Computed values

- MoSb<sub>4</sub> (P4/mcc): r²SCAN+rVV10 magnetic moment 0.00 μB/atom
- In<sub>4</sub>Sn (P-42<sub>1</sub>c): r²SCAN+rVV10 magnetic moment 0.00 μB/atom
- ScPd (Pm-3m): r2SCAN magnetic moment 0.00 μB/atom
- KSe (dipotassium diselenide) (Immm): r²SCAN+rVV10 magnetic moment 0.00 μB/atom
- LiCaLaSe3 (Imm2): r²SCAN+rVV10 magnetic moment 0.00 μB/atom
- Zn3Ge2Te5 (R3m): r²SCAN+rVV10 magnetic moment 0.00 μB/atom
- BN (P-6m2): r2SCAN magnetic moment 0.00 μB/atom
- Hg8Sb3O4F15 (P1): r2SCAN magnetic moment 0.00 μB/atom